Calculated properties

## a free-standing (100) film of 5 cation layers cut from cubic (Fm-3m) HfO2, bare, held to its symmetry
r2SCAN+rVV10 results
remark: not checked against measurements; keeps its phase only while its symmetry is held; the k-mesh can miss a band edge
electron affinity E_vac − EC (bulk EC, avg. of both faces): 3.79 eV

## a free-standing (101) film of 5 cation layers cut from tetragonal (P42/nmc) ZrO2, indexed on a 3.6 × 3.6 × 5.2 Å cell, with 2 × (O replaced by 2 F) on each face per 45 Å² cell
one-shot HSE06 on r2SCAN+rVV10 orbitals and geometries results
remark: not checked against measurements; the k-mesh can miss a band edge
electron affinity E_vac − EC (bulk EC, avg. of both faces): 4.03 eV

## m-Hf0.5Zr0.5O2 (001) slab in vacuum (P21/c, 8 cation layers), Hf and Zr ordered on alternate planes, bare slab with its in-plane cell relaxed, areas taken before relaxation
one-shot HSE06 on r2SCAN+rVV10 orbitals and geometries results
remark: not checked against measurements; the k-mesh can miss a band edge
bulk-referenced EA on the higher-vacuum-level side of the slab: 3.17 eV
bulk-based EA of the surface with the lower E_vac: 2.99 eV